First-principles data

HSE06 on r²SCAN+rVV10 geometries gives antipolar orthorhombic (Pbca) ZrO2 with La on 6.25% of the cation sites and F on 3.12% of the anion sites (stress-free, one quasi-random Zr30La2O62F2 cell) (remark: not checked against measurements) a theoretical band gap (counting any defect levels) of 5.32 eV.
r²SCAN+rVV10 predicts that monoclinic (P21/c) Hf0.5Zr0.5O2 with Al on 6.25% of the cation sites and Ta on 6.25% of the cation sites (clamped to the polar phase's (001) plane at 0% biaxial strain, in its own lowest orientation, one quasi-random Hf14Zr14Al2Ta2O64 cell) (remark: not checked against measurements) has a theoretical band gap (counting any defect levels) of 4.08 eV.
DFT (r2SCAN) gives wurtzite ZnO containing 8.33 at.% cadmium relative to total cations ((0001) film, +3% epitaxial strain, one Zn₄₄Cd₄O₄₈ SQS supercell) (remark: the same calculation in HSE06 missed its lab check) a theoretical band gap (counting any defect levels) of 1.12 eV.
HSE06 on r²SCAN+rVV10 geometries gives Gd-doped, O-deficient tetragonal HfO₂ (P42/nmc) with Gd on 6.25% of cation sites and compensating vacancies on 1.56% of O sites (0% biaxial strain relative to the polar phase's (001) plane, lowest-energy orientation for this phase, one Hf₃₀Gd₂O₆₃ SQS cell) (remark: not checked against measurements; the tetragonal cell is distorted, and is tetragonal only on average; 4f levels left out) a theoretical band gap (counting any defect levels) of 5.90 eV.
DD-PBE0 on r²SCAN+rVV10 geometries gives rutile TiO2 with 1 In for Ti and 1 Cl for O in 16 formula units (lowest arrangement found, stress-free, space group Cm) (remark: not checked against measurements; the rutile cell can't hold a distortion that may lower it) a theoretical band gap of 3.20 eV.
r²SCAN+rVV10 predicts that Hf₀.₇₅Zr₀.₂₅O₂ with the monoclinic P21/c structure, Ga acceptors on 12.5% of the cation sublattice, O-site vacancies (3.12%) providing charge compensation (fully relaxed Hf₂₁Zr₇Ga₄O₆₂ supercell, one special quasi-random structure) (remark: not checked against measurements) has a theoretical band gap (counting any defect levels) of 4.17 eV.
DFT (PBEsol) predicts that polar Pca2₁ ZrO₂ with anion-site N at 3.12% and charge-compensating O vacancies at 1.56% of the O sites (epitaxially matched to polar-phase (001) at +2% in-plane biaxial strain, oriented to minimize its own energy, Zr₃₂O₆₁N₂ cell) (remark: not checked against measurements) has a theoretical band gap (counting any defect levels) of 3.31 eV.
r²SCAN+rVV10 gives La-substituted Pbca ZrO₂ (antipolar orthorhombic), La/(all cations) = 6.25%, compensating O vacancy site fraction = 1.56% (0% biaxial strain relative to the polar phase's (001) plane, lowest-energy orientation for this phase, one Zr₃₀La₂O₆₃ SQS cell) (remark: not checked against measurements) a theoretical band gap (counting any defect levels) of 3.95 eV.
HSE06 on r²SCAN+rVV10 geometries predicts that Sc-substituted Pbca Hf₀.₅Zr₀.₅O₂ (antipolar orthorhombic), Sc/(all cations) = 12.5%, compensating O vacancy site fraction = 3.12% (+2% biaxial strain relative to the polar phase's (111) plane, lowest-energy orientation for this phase, one Hf₁₄Zr₁₄Sc₄O₆₂ SQS cell) (remark: not checked against measurements) has a theoretical band gap (counting any defect levels) of 5.27 eV.
HSE06 on r²SCAN+rVV10 geometries predicts that Be/O co-substituted zinc-blende Al₀.₇₅Sc₀.₂₅N with cation-site Be and anion-site O fractions of 2.08% and 2.08% respectively (fully relaxed Al₃₅Sc₁₂BeN₄₇O supercell, one special quasi-random structure) (remark: this method missed its lab check) has a theoretical band gap (counting any defect levels) of 4.08 eV.
HSE06 on r²SCAN+rVV10 geometries predicts that anatase-phase TiO₂ with 1 In substituted for Ti and 1 Li inserted interstitially in a cell of 16 formula units (unstressed, most stable arrangement identified, Pm space group) (remark: not checked against measurements; functionals give different space groups) has a theoretical band gap of 3.59 eV.
r²SCAN+rVV10 gives HfSSe/SnS₂ heterobilayer (top/bottom) in AbC/BaC stacking, upper layer S-Hf-Se bottom to top (stacking listed bottom to top, anions in uppercase, layers strained to a common in-plane lattice constant) (remark: not checked against measurements) a theoretical band gap of 0.88 eV.